At the PBE level, a 2D sheet of Hf3TiSe4Te4 (on the lattice of Hf3ZrSe4Te4) (remark: doubtful) shows a density of states within about 0.2 eV of the Fermi energy of 0.207 states/eV per atom.
At the PBE level, C3Si5 (P3m1) shows a density of states within about 0.2 eV of the Fermi energy of 0.196 states/eV per atom.
At the revPBE level, NiSi2 (Fm-3m) (-3% uniaxial strain along [001]) shows a density of states within about 0.2 eV of the Fermi energy of 0.303 states/eV per atom, a ⟨vF⟩ of 6.865 10⁵ m/s, a strain energy per atom of 3.030 meV per atom and an applied uniaxial stress (σ > 0 for tension) of -2.095 GPa.
According to PBEsol, Zn2PH (P-6m2) has a density of states within about 0.2 eV of the Fermi energy of 0.078 states/eV per atom.
According to PBE, Si5C3Ge2 (I-4m2) has a density of states within about 0.2 eV of the Fermi energy of 0.213 states/eV per atom.
According to rev-vdW-DF2, InAgB2C2 (P-3m1) has a density of states within about 0.2 eV of the Fermi energy of 0.179 states/eV per atom.
According to PBE+D3(BJ), MoReTe4 (Cm) (+0.75% shear strain between [010] and [100]) has a density of states within about 0.2 eV of the Fermi energy of 0.445 states/eV per atom, a strain energy per atom of 0.092 meV per atom and a shear stress of 0.163 GPa.
According to r2SCAN, Au2InSb (P21/m) (remark: doubtful) has a density of states within about 0.2 eV of the Fermi energy of 0.437 states/eV per atom.
At the PBE level, Pt2Ge3 (P-3m1) (on the lattice of Ni2Ge3) shows a density of states within about 0.2 eV of the Fermi energy of 0.442 states/eV per atom, a direction-averaged Drude plasma frequency of 7.114 eV, a bare in-plane plasma frequency ωp,ab of 7.592 eV, a Drude ħω_p (c-axis component) of 6.046 eV, a ρ0λ averaged over transport directions of 8.586 10⁻¹⁶ Ω m² and an ab-plane ρ × λ of 7.708 10⁻¹⁶ Ω m².
At the PBE level, Nb3V3SnGe (Pmm2) shows a density of states within about 0.2 eV of the Fermi energy of 1.346 states/eV per atom.
According to LDA, Ba2TiMoO6 (Fm-3m) (on the lattice of Pb2TiMoO6) has a density of states within about 0.2 eV of the Fermi energy of 0.327 states/eV per atom.
At the PBEsol level, La2PtAu (Amm2) shows a density of states within about 0.2 eV of the Fermi energy of 0.816 states/eV per atom.
At the WC level, AlCu (P4/mmm) shows a density of states within about 0.2 eV of the Fermi energy of 0.321 states/eV per atom.
At the PBEsol level, a sheet of Nb2S3Se shows a density of states within about 0.2 eV of the Fermi energy of 0.828 states/eV per atom.
At the PBEsol level, ZrSi (F-43m) (at 12 GPa) (remark: doubtful: the average over energy may be far from the value at the Fermi level itself, and can even change the other way) shows a density of states within about 0.2 eV of the Fermi energy of 0.661 states/eV per atom.
According to LDA, HfZrNbN3 (Imm2) (+0.75% biaxial strain in the (100) plane) has a density of states within about 0.2 eV of the Fermi energy of 0.341 states/eV per atom.